DFT results

KNiFeF$_{6}$ (Pmmm) / r2SCAN+U fit to orders, Monte Carlo / Néel temperature by the fit to orders: 282 K